formula & symmetry & case & method & remark & result & lab value \\
\hline
Al₂SiTe & I-42d & - & r2SCAN & - & atomic volume 26.4 A^3/atom & - \\
orthorhombic I & Cmce & - & HSE06 & - & calculated energy band gap 1.67 eV & band gap = 1.25 eV (bulk crystalline iodine) \\
Mg₂PdCu₃ & R-3m & - & r2SCAN & - & shear modulus of elasticity 49 GPa; Young's modulus of elasticity 128 GPa & - \\
ScPtSi₂ (013) surface & Pnma & - & r2SCAN & - & surface energy γ 1.57 J/m^2 & - \\
GaSb & I4/mmm & - & r2SCAN+rVV10 & - & density 6.82 g/cc; E_hull (compound itself excluded from the hull) 274 meV per atom; cohesion energy 2.85 eV/atom; DOS at EF 0.48 per eV per atom & GaSb (F-43m): cohesive energy = 2.99 eV per atom (enthalpy of atomisation); GaSb (zincblende, F-43m): density = 5.63 g/cm³ (300 K) \\
HfSbH (11-20) surface & P-6m2 & - & r2SCAN & - & surface energy γ 1.22 J/m^2 & - \\
spinel CdCo₂O₄ & - & - & r2SCAN+rVV10 & - & shear modulus of elasticity 58 GPa; Young's modulus of elasticity 159 GPa & - \\
Ni2AsTe2 & P63/mmc & - & r2SCAN+rVV10 & - & net magnetization 0.00 Bohr magnetons per atom & - \\
rhombohedral Al₄C₃ & R-3m & - & r2SCAN's harmonic phonons, and in part a learned potential's expansion of a structure that it relaxed and DFT didn't & - & band gap shift due to zero-point motion, with phonons from r2SCAN -245 meV; band gap renormalization at 300 K relative to the static lattice (r2SCAN phonons) -300 meV; rate of band-gap change with temperature around 300 K, using r2SCAN lattice dynamics -0.359 meV/K & - \\
Cs2Te3 & Cmc21 & - & HSE06 & - & calculated energy band gap 1.16 eV & - \\
MgSnAsP & I212121 & - & r2SCAN & - & minimum site-exchange energy of two unlike atoms 0.85 eV & - \\
LiNbO3-type ZnTiO₃ & - & - & NEVPT2 & - & d–d excitation energy to the ³T_2(F) state of nickel(II) 1.089 eV; Ni²⁺ ³A_2 → ³T_1(F) transition energy 1.84 eV; Ni²⁺ ³A_2 → ³T_1(P) transition energy 3.42 eV & - \\
CeNiGe & P6₃/mmc & - & r2SCAN & - & bulk modulus B0 94 GPa & - \\
MgGe₂Se₄ & R3m & - & r2SCAN+rVV10 & - & formation enthalpy -0.46 eV/atom & - \\
Cu₂CdSiSeS₃ & Cm & - & r2SCAN & no self-trapped carrier was found & self-trapped hole (STH) binding energy 0.00 eV & - \\
ZrNi₃Si₂ (100) surface & C2/m & - & r2SCAN & - & r2SCAN-calculated energy of nondissociative adsorption of H₂O -1.16 eV & - \\
Fe₅Pt₃ (110) surface & Cmmm & - & r2SCAN & - & vacuum work function 4.54 eV & - \\
NaHgGe & P2₁/c & - & r2SCAN & - & net magnetization 0.00 Bohr magnetons per atom & - \\
K₂NaInP₂ (010) surface & Ibam & - & r2SCAN & - & surface energy γ 0.21 J/m^2 & - \\
GdBiSe₃ (101) surface & Pnma & against: GaAs & HSE06, as a correction to r2SCAN+rVV10 & - & ionisation potential at the HSE06 level 6.11 eV; electron affinity χ calculated with HSE06 4.17 eV & - \\
SmNbO4 & C2/c & U: 5, valence: 3 & r2SCAN+U, with Sm³⁺ and U = 5 eV & - & Eg (r2SCAN+U, 4f electrons included) 3.32 eV & - \\
RbSnS₄ & P2₁/c & - & r2SCAN+rVV10 & - & density 3.29 g/cc; E_hull (compound itself excluded from the hull) -11 meV per atom; cohesion energy 3.48 eV/atom & density = 3.29 g/cm³ (α, monoclinic, calculated from X-ray cell) \\
Sr6Nb7O21 & R-3 & neutral O vacancy, O-rich & r2SCAN & - & E_f 6.59 eV & - \\
MgHf₄N₅ & I4/m & - & PBEsol & 98% if the elements aren't told apart & percentage of total facet area from the dominant form in the equilibrium morphology 64.7 % & - \\